Within r²SCAN, YVAl6 (Cmcm) (Amm2 order with 100% unlike pairs) is found to have a mean density of states in a window of roughly ±0.4 eV centred on EF of 0.390 states/eV per atom. Within PBEsol, orthorhombic YBi2 (Cmce, #64) is found to have a mean density of states in a window of roughly ±0.4 eV centred on EF of 0.402 states/eV per atom. Within PBE, monoclinic Hf2TiVN4 (P2/m, #10) is found to have a mean density of states in a window of roughly ±0.4 eV centred on EF of 0.368 states/eV per atom and a largest local spin magnetic moment μ_spin of 1.177 μB. Within PBEsol, trigonal Hf3V3Al6C10 (P-3m1, #164) (ε_biax = -0.75% in the (0001) plane) is found to have a mean density of states in a window of roughly ±0.4 eV centred on EF of 0.227 states/eV per atom, an E_strained − E_unstrained of 2.123 meV/atom and a mean in-plane normal stress in the tension-positive convention of -3.982 GPa.